First-principles data

HSE06 hybrid DFT gives InAlS2 [C2/c] (carriers: holes) a HSE06 hole effective mass along the lightest direction of 0.43 m_0, a maximum effective mass of holes over all directions with the HSE06 hybrid functional of 3.04 m_0, an assured HSE06 hole DOS effective mass of 1.21 m_0, a valence-band Nv*K* at the HSE06 level of 1.5, an assured HSE06 complexity factor for holes of 1.5 and a HSE06 minimum direct VB1–VB2 splitting near the VBM of 0.25 eV. HSE06 hybrid DFT gives AlSiCN [Pca2_1] (carriers: holes) a HSE06 hole effective mass along the lightest direction of 0.49 m_0, an assured HSE06 hole DOS effective mass of 1.85 m_0, a valence-band Nv*K* at the HSE06 level of 2.6, an assured HSE06 complexity factor for holes of 2.6 and a HSE06 minimum direct VB1–VB2 splitting near the VBM of 0.01 eV. HSE06 hybrid DFT gives AgAl3As2S2 [Pmc2_1] (carriers: holes) a HSE06 hole effective mass along the lightest direction of 0.20 m_0, a maximum effective mass of holes over all directions with the HSE06 hybrid functional of 12.38 m_0, an assured HSE06 hole DOS effective mass of 0.89 m_0, a valence-band Nv*K* at the HSE06 level of 2.4, an assured HSE06 complexity factor for holes of 2.4 and a HSE06 minimum direct VB1–VB2 splitting near the VBM of 0.27 eV. HSE06 hybrid DFT predicts that NH4TlGe2Cl6 [Pc] (carriers: holes) has a HSE06 hole effective mass along the lightest direction of 0.44 m_0, a maximum effective mass of holes over all directions with the HSE06 hybrid functional of 0.78 m_0, an assured HSE06 hole DOS effective mass of 0.60 m_0, a valence-band Nv*K* at the HSE06 level of 1.0, an assured HSE06 complexity factor for holes of 1.0 and a HSE06 minimum direct VB1–VB2 splitting near the VBM of 0.61 eV. HSE06 hybrid DFT predicts that alpha-ZnP2 (carriers: holes) has a HSE06 hole effective mass along the lightest direction of 0.40 m_0, a maximum effective mass of holes over all directions with the HSE06 hybrid functional of 0.83 m_0, a density of states effective mass of holes calculated with the HSE06 hybrid functional of 1.63 m_0, an assured HSE06 hole DOS effective mass of 1.63 m_0, a valence-band Nv*K* at the HSE06 level of 4.3 and an assured HSE06 complexity factor for holes of 4.3. HSE06 hybrid DFT gives Ag2BeSiSe2S2 [Pc] (carriers: holes) a HSE06 hole effective mass along the lightest direction of 0.29 m_0, a maximum effective mass of holes over all directions with the HSE06 hybrid functional of 1.46 m_0, an assured HSE06 hole DOS effective mass of 0.80 m_0, a valence-band Nv*K* at the HSE06 level of 1.6, an assured HSE06 complexity factor for holes of 1.6 and a HSE06 minimum direct VB1–VB2 splitting near the VBM of 0.02 eV. HSE06 hybrid DFT gives SrCu2GeSe2S2 [P3121] (carriers: holes) a HSE06 hole effective mass along the lightest direction of 0.70 m_0, a maximum effective mass of holes over all directions with the HSE06 hybrid functional of 5.66 m_0, an assured HSE06 hole DOS effective mass of 1.08 m_0, a valence-band Nv*K* at the HSE06 level of 1.1, an assured HSE06 complexity factor for holes of 1.1 and a HSE06 minimum direct VB1–VB2 splitting near the VBM of 0.02 eV. HSE06 hybrid DFT gives CdBeSe2 [Pna2_1] (carriers: holes) a HSE06 hole effective mass along the lightest direction of 0.46 m_0, a maximum effective mass of holes over all directions with the HSE06 hybrid functional of 1.28 m_0, an assured HSE06 hole DOS effective mass of 0.68 m_0, a valence-band Nv*K* at the HSE06 level of 0.9, an assured HSE06 complexity factor for holes of 0.9 and a HSE06 minimum direct VB1–VB2 splitting near the VBM of 0.04 eV.